First-principles data

Crystal	System	Functional	Remark	s-projected atomic spin population (PAW sphere) [electrons]	p contribution to the atom's net spin in its projector augmented-wave (PAW) sphere [electrons]	d-orbital spin population in the atom's PAW sphere [electrons]
amorphous InGaZnO4 of low density (5.24 g/cm³)	In atom (neighbours O at 2.02, 2.06, 2.14, 2.18 and 2.31 Å; nearest metal Ga at 3.02 Å; 4.73 Å from the defect) at an O vacancy (charge +1; the missing O was bonded to 2 Ga and 1 Zn; nearest metals Ga at 1.8 Å, Zn at 2.1 Å, Ga at 2.7 Å, Zn at 3.1 Å and Zn at 3.6 Å)	LAK on r2SCAN geometries	a learned potential made the glass; this form is never the stable one in HSE06	0.001	0.001	0.001